Calculated properties

copper aluminum disulfide (103) [I-42d] on top of copper indium sulfide (103) [I-42d]; r²SCAN+rVV10 (remark: not checked against measurements); valence band step from the substrate to the film -0.22 eV; conduction band step from the substrate to the film 1.67 eV
I-42d CdGeAs2(101) on I-42d CdSiAs2(101), fit 2; HSE (remark: not checked against measurements); valence band step from the substrate to the film 0.25 eV; conduction band step from the substrate to the film -0.75 eV